Calculated properties

When LiNbO3 (R3c) is measured, the size of the birefringence is 0.0898 (single crystal, at 650 nm) and the refractive index is 2.2 (average index). According to r²SCANh, of the electrons alone, at long wavelengths, ferroelectric LiNbO3 has a birefringence of 0.063 and a refractive index of 2.153. According to r²SCAN with independent particles and HSE06's gap, at 589 nm, rock-salt MgS has a birefringence at 589 nm, if that lies below the direct gap of 0.000 and a refractive index at 589 nm, if that lies below the direct gap of 2.32. At the r²SCAN+U level, Sr4MnTi3O12 [Im-3m] shows a calculated band gap with spin-orbit coupling of 1.94 eV. According to HSE, NaAgGa2O4 [I-4] has a calculated band gap of 2.48 eV.